| Formula | Space group | Case | Method | Remark | Substitution energy [eV] |
|---|---|---|---|---|---|
| B11 AgTi | P4/nmm | titanium-site gold (AuTi), 1-in-16 replacement | vdW-DF2 | doubtful: it includes the strain energy of another functional's geometry | 0.34 |
| orthorhombic CuGeO3 | Pmma | oxygen-site chlorine (ClO) (3-fold site), 1-in-24 replacement | r2SCAN+D3(BJ) | not the ground state | 1.65 |
| Si3Sn | P-4m2 | tin-site gallium (GaSn) (site 2 of 2), 1-in-6 replacement | PET-OMat-S (machine-learned potential) | - | -0.16 |
| GeIn2MgN4 | I-42m | magnesium-site aluminum (AlMg), 1-in-5 replacement | PBEsol | doubtful | -0.11 |
| GeSe2 | C2/m | selenium-site bismuth (BiSe), 1-in-24 replacement | rVV10 | - | 0.84 |
| PdPtSn | P-62m | Bi substituting for Sn (next to 6 Pd and 3 Pt), 1 in 9 | r2SCAN | - | 1.03 |
| C3Ga2Ta5 | R-3m | gallium-site lithium (LiGa), 1-in-8 replacement | r2SCAN+SOC | doubtful | 1.22 |
| AgCuAl2 | P3m1 | In substituting for Al (next to 3 Ag and 9 Al), 1 in 18 | HSE06 | - | 0.65 |
| Hf2S | P63/mmc | In substituting for Hf, 1 in 16 | rSCAN | doubtful: it includes the strain energy of another functional's geometry | 1.19 |
| GaInSc6 | P4/mmm | scandium-site niobium (NbSc) (next to 4 In and 8 Sc), 1-in-24 replacement | PBEsol | - | 0.62 |
| GaNi2Sc4Zn | R-3m | nickel-site lithium (LiNi), 1-in-8 replacement | r2SCAN+rVV10 | - | 0.77 |
| stannite Cu2HgSnTe4 | - | copper-site palladium (PdCu), 1-in-8 replacement | r2SCAN | - | 0.17 |
| Al2O5Si | Pnnm | silicon-site antimony (SbSi), 1-in-4 replacement | HSE06 | - | 7.66 |
| AgIn | P6/mmm | Au substituting for Ag, 1 in 18 | PBEsol | - | -0.32 |
| Hf2Pt3Se5Te5 | Cm | selenium-site arsenic (AsSe) (site 1 of 5), 1-in-10 replacement | HSE06+D3(BJ) | doubtful: it includes the strain energy of another functional's geometry | 0.16 |
| AuCuSn2 | P3m1 | tin-site indium (InSn) (site 4 of 8), 1-in-24 replacement | PBEsol | - | -0.01 |
| GeSi2Ti5 | Fmmm | silicon-site arsenic (AsSi), 1-in-8 replacement | r2SCAN-L | doubtful: it includes the strain energy of another functional's geometry | -0.43 |
| wurtzite MgSe | P63mc | Ag substituting for Mg, 1 in 24 | r2SCAN+D3(BJ) | doubtful: it includes the strain energy of another functional's geometry | 3.91 |
| F4InSc | P-1 | scandium-site gallium (GaSc), 1-in-6 replacement | GAM | doubtful: it includes the strain energy of another functional's geometry | 4.51 |
| CuOSSc | R-3m | oxygen-site selenium (SeO), 1-in-8 replacement | PBEsol | - | 5.17 |
| PdTe4Ti | P-3m1 | titanium-site zirconium (ZrTi), 1-in-4 replacement | r2SCAN+rVV10 | - | -0.66 |
| filled skutterudite Ru4Sb12Sr | - | antimony-site indium (InSb), 1-in-24 replacement | r2SCAN+SOC | doubtful: it includes the strain energy of another functional's geometry | 0.91 |
| NiV7 | I4/mmm | nickel-site manganese (Mn_Ni), 1-in-4 replacement | MACE-MPA-0 (machine-learned potential) | - | -0.34 |
| huntite (C4CaMg3O12) | - | oxygen-site phosphorus (PO) (site 2 of 3), 1-in-24 replacement | LDA | doubtful: it includes the strain energy of another functional's geometry | 7.59 |
| stannite-type CdCu2Se4Sn | - | selenium-site nitrogen (NSe), 1-in-16 replacement | SevenNet-0 (machine-learned potential) | - | 2.13 |
| delafossite AgInO2 | - | indium-site titanium (TiIn), 1-in-7 replacement | LDA | doubtful: it includes the strain energy of another functional's geometry | -3.36 |
| GaLa2Ni2 | P4/mbm | nickel-site gold (AuNi), 1-in-12 replacement | SevenNet-l3i5 (machine-learned potential) | - | -0.54 |
| AgS2Y | P212121 | sulfur-site bromine (BrS) (site 2 of 2), 1-in-16 replacement | PBEsol | - | 0.83 |
| AlAs3In2 | C2221 | arsenic-site silicon (SiAs) (next to 2 Al and 2 In), 1-in-12 replacement | HSE06 | - | 2.27 |
| CoGeMnRh | F-43m | rhodium-site zinc (ZnRh), 1-in-8 replacement | PBEsol | - | 1.47 |
| FrKAg2Te2 | P-3m1 | Cl substituting for Te, 1 in 8 | AM05 | doubtful: it includes the strain energy of another functional's geometry | 0.51 |
| Al2Mo3Ti3 | R32 | molybdenum-site lead (PbMo), 1-in-12 replacement | HSE06 | - | 0.85 |